TASK on r2SCAN geometries run on hafnium-doped rutile GeO2 (P42/mnm), 2.08% Ge-site substitution, 7.5×10²⁰ cm⁻³, periodic charge-neutral doping, pristine r2SCAN lattice constants, SOC not included (remark: not checked against measurements) finished: mean energy of the lowest Hf d level in the conduction band (above the valence band edge) = 5.73 eV, bottom of the lowest Hf d level in the conduction band (above the valence band edge) = 5.65 eV, top of the lowest Hf d level in the conduction band (above the valence band edge) = 5.90 eV, filling of the lowest Hf d level in the conduction band = 0.0 %, share on Hf of the lowest Hf d level in the conduction band = 38 %